First-principles data

r2SCAN+rVV10 with HSE06 band edges run on I-4 Cu₂ZnSnSe₄(100) on P2₁/c Ca₃WO₆(001) finished: valence band step from Ca₃WO₆ to Cu₂ZnSnSe₄ = 2.74 eV, conduction band step from Ca₃WO₆ to Cu₂ZnSnSe₄ = -1.12 eV
r2SCAN+rVV10 run on Im-3m Ta(110) grown on F-43m HfPdSn(110) (remark: this method failed a lab check: work of separation) finished: work of separation (WoS) = 4.24 J m-2